{"compound": "IrRhNi₂Al₄", "system": "(11-20) film, ~8 Å slab cut parallel to {110} of the cubic parent structure, with Co occupying the outermost Al sites", "method": "r²SCAN", "DOS within ~0.2 eV of E_F [states/eV per atom]": 0.673, "DOS spin polarization near E_F [%]": -39.94, "largest atomic spin magnetic moment [μB]": 2.086}